First-principles data

Formula, Case, Theory, Remark, Result
non-crystalline In–Ga–Zn oxide with [In]:[Ga]:[Zn] = 4:1:1, "O atom (bonded to 3 In and 1 Zn at 2.06 to 2.38 Å), sample 3, generated by quenching, no defect introduced", LAK on r2SCAN geometries, "such values missed their lab check; a learned potential made the glass; the sign means little, as η is near 1", ¹⁷O quadrupolar coupling constant C_Q 3.24 MHz
low-density a-InGaZnO4 (ρ = 4.75 g/cm³), "O atom (neighbours Ga at 1.89 Å (which has 4 O), Zn at 2.00 Å (2 O), Zn at 2.13 Å (4 O), In at 2.21 Å (5 O); 2.5 Å from the defect) at an O vacancy (charge 0; the missing O was bonded to 2 In and 1 Zn; nearest metals Zn at 1.6 Å, In at 1.9 Å, In at 2.5 Å, Ga at 3.0 Å and Ga at 3.5 Å)", LAK on r2SCAN geometries, such values missed their lab check; a learned potential made the glass, ¹⁷O quadrupolar coupling constant C_Q -2.92 MHz; η (EFG) 0.27
non-crystalline In–Ga–Zn oxide with [In]:[Ga]:[Zn] = 3:1:1, "O atom (bonded to 4 In at 2.18 to 2.29 Å), sample 1, generated by quenching, no defect introduced", HSE06 on r2SCAN geometries, "such values missed their lab check; a learned potential made the glass; the sign means little, as η is near 1", ¹⁷O quadrupolar coupling constant C_Q -2.56 MHz
non-crystalline In–Ga–Zn oxide with [In]:[Ga]:[Zn] = 1:1:4, "O atom (bonded to 1 In and 3 Zn; 2.98 Å from the defect) at an O vacancy holding one H (charge -1; as H on metal; the missing O was bonded to 1 In and 2 Zn; nearest metals Zn at 1.9 Å, Zn at 1.9 Å, In at 2.5 Å, Zn at 3.0 Å and Ga at 3.1 Å)", LAK on r2SCAN geometries, "such values missed their lab check; a learned potential made the glass; metals trap two of the electrons, and in HSE06 such forms are almost never as stable as charge +1; includes a lasting rearrangement of the glass", ¹⁷O quadrupolar coupling constant C_Q 3.57 MHz
non-crystalline In–Ga–Zn oxide with [In]:[Ga]:[Zn] = 2:1:2, "O atom (neighbours Zn at 1.98 Å (which has 4 O), Zn at 2.03 Å (5 O), In at 2.15 Å (6 O), In at 2.23 Å (5 O); 2.99 Å from the defect) at interstitial H (charge -1; as H on metal; nearest metals Zn at 1.8 Å, In at 1.8 Å, Zn at 3.0 Å, Ga at 3.0 Å and In at 3.0 Å)", r2SCAN, such values missed their lab check; a learned potential made the glass; usually not the lowest form at this charge; includes a lasting rearrangement of the glass, ¹⁷O quadrupolar coupling constant C_Q 2.04 MHz; η (EFG) 0.70
a-GaZnO (Ga:Zn = 1:2), "O atom (bonded to 1 Ga and 3 Zn; 3.05 Å from the defect) at interstitial H (charge +1; as a hydroxyl; nearest metals Zn at 2.3 Å, Ga at 2.4 Å, Ga at 2.8 Å, Zn at 3.0 Å and Zn at 3.1 Å)", LAK on r2SCAN geometries, such values missed their lab check; a learned potential made the glass; includes a lasting rearrangement of the glass, ¹⁷O quadrupolar coupling constant C_Q -2.97 MHz
non-crystalline In–Ga–Zn oxide with [In]:[Ga]:[Zn] = 1:3:2, "O atom (bonded to 1 In, 1 Ga and 2 Zn at 1.88 to 2.21 Å), sample 7, generated by quenching, no defect introduced", r2SCAN with semicore states, such values missed their lab check; a learned potential made the glass, ¹⁷O quadrupolar coupling constant C_Q -2.26 MHz
a-InZnO (In:Zn = 1:3), "O atom (bonded to 1 In and 3 Zn; to 1 In and 4 Zn without the defect; 3.90 Å from the defect) at interstitial H (charge -1; as H on metal; nearest metals Zn at 1.6 Å, Zn at 1.9 Å, In at 2.7 Å, Zn at 2.9 Å and Zn at 2.9 Å)", LAK on r2SCAN geometries, such values missed their lab check; a learned potential made the glass; usually not the lowest form at this charge; includes a lasting rearrangement of the glass, ¹⁷O quadrupolar coupling constant C_Q 2.73 MHz
non-crystalline In–Ga–Zn oxide with [In]:[Ga]:[Zn] = 2:2:1, "O atom (bonded to 3 In and 1 Ga at 1.93 to 2.53 Å), sample 6, generated by quenching, no defect introduced", r2SCAN, such values missed their lab check; a learned potential made the glass, ¹⁷O quadrupolar coupling constant C_Q 3.46 MHz; η (EFG) 0.71
non-crystalline In–Ga–Zn oxide with [In]:[Ga]:[Zn] = 3:1:2, "O atom (bonded to 1 In, 2 Ga and 1 Zn; to 2 In and 2 Zn without the defect; 2.40 Å from the defect) at interstitial H (charge -1; as H on metal; nearest metals Zn at 1.8 Å, In at 1.9 Å, Zn at 2.5 Å, In at 2.7 Å and Ga at 3.3 Å)", LAK on r2SCAN geometries, "such values missed their lab check; a learned potential made the glass; usually not the lowest form at this charge; includes a lasting rearrangement of the glass; the sign means little, as η is near 1", ¹⁷O quadrupolar coupling constant C_Q -1.59 MHz
a-InZnO (In:Zn = 1:1), "O atom (bonded to 3 In and 1 Zn; 3.72 Å from the defect) at interstitial H (charge +1; as a hydroxyl; nearest metals Zn at 2.5 Å, In at 2.6 Å, In at 2.6 Å, Zn at 2.6 Å and Zn at 2.9 Å)", LAK on r2SCAN geometries, such values missed their lab check; a learned potential made the glass; includes a lasting rearrangement of the glass, ¹⁷O quadrupolar coupling constant C_Q 2.03 MHz
a-InZnO (In:Zn = 1:2), "O atom (bonded to 1 In and 3 Zn; 3.49 Å from the defect) at interstitial H (charge +1; as a hydroxyl; nearest metals Zn at 2.5 Å, Zn at 2.6 Å, In at 2.6 Å, In at 2.6 Å and Zn at 2.8 Å)", LAK on r2SCAN geometries, such values missed their lab check; a learned potential made the glass, ¹⁷O quadrupolar coupling constant C_Q -1.79 MHz
a-InGaO (In:Ga = 1:1), "O atom (bonded to 3 In and 1 Ga; 3.66 Å from the defect) at an O vacancy (charge +2; the missing O was bonded to 3 In; nearest metals In at 1.9 Å, In at 2.3 Å, In at 2.4 Å, In at 3.1 Å and Ga at 3.2 Å)", LAK on r2SCAN geometries, such values missed their lab check; a learned potential made the glass, ¹⁷O quadrupolar coupling constant C_Q 3.08 MHz
amorphous In-Ga-Zn oxide (In:Ga:Zn = 1:3:6), "O atom (bonded to 2 In and 2 Zn; 3.80 Å from the defect) at an O vacancy (charge +2; the missing O was bonded to 1 In and 3 Zn; nearest metals Zn at 2.2 Å, In at 2.4 Å, Zn at 2.8 Å, Ga at 3.0 Å and Zn at 3.0 Å)", HSE06 on r2SCAN geometries, such values missed their lab check; a learned potential made the glass, ¹⁷O quadrupolar coupling constant C_Q 2.57 MHz
non-crystalline In–Ga–Zn oxide with [In]:[Ga]:[Zn] = 4:2:3, "O atom (bonded to 1 In and 2 Ga; 3.54 Å from the defect) at an O vacancy holding one H (charge -1; as H on metal; the missing O was bonded to 3 In; nearest metals In at 1.4 Å, In at 2.1 Å, In at 2.3 Å, Zn at 2.9 Å and Zn at 3.3 Å)", HSE06 on r2SCAN geometries, "such values missed their lab check; a learned potential made the glass; it may ionize in a larger cell; metals trap two of the electrons, and in HSE06 such forms are almost never as stable as charge +1", ¹⁷O quadrupolar coupling constant C_Q 5.61 MHz
In2O3 in the amorphous phase, "O atom (bonded to 4 In at 2.09 to 2.35 Å), sample 3, generated by quenching, no defect introduced", LAK on r2SCAN geometries, such values missed their lab check; a learned potential made the glass, ¹⁷O quadrupolar coupling constant C_Q -3.42 MHz